DFT results

rhodium oxyhydroxide in Pna2$_{1}$, no. 33 / r2SCAN+D4 / calculated density: 6.91 g/cm³